First-principles data

crystal	symmetry	experiment	functional	result
orthorhombic Sc4ZrN5	Immm	-	DFT-r2SCAN	crystal density 4.93 g/cm³; formation energy ΔEcp relative to the most competing phases 4 meV atom⁻¹; cohesive energy Ec 6.74 eV atom⁻¹; density of states at the Fermi energy 0.14 per eV per atom
orthorhombic SrCu2Ga3	Cmcm	-	DFT-r2SCAN	crystal density 6.57 g/cm³; formation energy ΔEcp relative to the most competing phases 0 meV atom⁻¹; cohesive energy Ec 3.39 eV atom⁻¹; density of states at the Fermi energy 0.18 per eV per atom
Sc4Si2N	Immm	-	DFT-r2SCAN	crystal density 3.43 g/cm³; formation energy ΔEcp relative to the most competing phases 247 meV atom⁻¹; cohesive energy Ec 5.28 eV atom⁻¹; density of states at the Fermi energy 0.29 per eV per atom
hexagonal ZrZn3	P63/mmc	-	DFT-r2SCAN	crystal density 7.45 g/cm³; formation energy ΔEcp relative to the most competing phases -4 meV atom⁻¹; cohesive energy Ec 2.85 eV atom⁻¹; density of states at the Fermi energy 0.42 per eV per atom
hexagonal CsPrO2	P63/mmc	-	DFT-r2SCAN	crystal density 6.15 g/cm³; formation energy ΔEcp relative to the most competing phases -70 meV atom⁻¹
defect chalcopyrite HgGa2Se4	-	density = 6.18 g/cm³ (defect chalcopyrite)	optB86b-vdW	crystal density 6.00 g/cm³; formation energy ΔEcp relative to the most competing phases -24 meV atom⁻¹
monoclinic Mg8Sn8Sb15O	C2	-	HSEsol	crystal density 4.84 g/cm³; formation energy ΔEcp relative to the most competing phases 138 meV atom⁻¹
TlSe-type InGaSe2	I4/mcm	-	DFT-r2SCAN	crystal density 5.45 g/cm³; formation energy ΔEcp relative to the most competing phases 100 meV atom⁻¹; cohesive energy Ec 3.16 eV atom⁻¹; density of states at the Fermi energy 0.02 per eV per atom